DFT results

Zn adatom on a free-standing h-BN monolayer with a 21.8° 5-7 grain boundary with B-B bonds | r2SCAN+rVV10 (remark: this method missed its lab check) | maximum binding energy over all sites, relative to the free atom (positive = bound): 0.22 eV | transition-state energy for penetration relative to the free atom: 4.63 eV | most favourable site energy per Zn atom relative to bulk Zn: 1.47 eV | energy change on moving one Zn atom from the bulk to the transition state for crossing the sheet: 6.31 eV | energy at the global minimum site vs. adatom on the pristine sheet: -0.07 eV | relative energy of the pass-through transition state (zero: adatom on pristine sheet): 4.77 eV
loss of one H atom from adsorbed CNH to the surface, forming CN* and H*, on Al-terminated RuAl(100) | RPBE//rev-vdW-DF2 (remark: not checked against measurements) | energy change of the surface reaction, each species adsorbed on its own: -0.57 eV
wurtzite AlN, 180° domain wall, (213̄0) wall plane, an IDB* with a kink every 2½ cells, whose step moves those kinks, at -2% biaxial strain across the polar axis | LDA on r2SCAN+rVV10 geometries (remark: not checked against measurements) | domain-wall energy: 335.4 mJ/m² | activation energy per unit area for moving the entire domain wall one step: 241.2 mJ/m²
O vacancy near the interface of SiO₂ on the ±c polar faces of 4H-SiC, 3.8 Å into the amorphous SiO2 from interface 2, the C face, (000-1), of 4H-SiC against SiO2, at a site bonded to 2 Si | HISS (remark: one site in one model; a metastable level in HSE06; the same calculation in HSE06 missed its lab check) | (+2/+1) charge transition level above the VBM of 4H-SiC: 2.40 eV | (+1/0) charge transition level above the VBM of 4H-SiC: 1.30 eV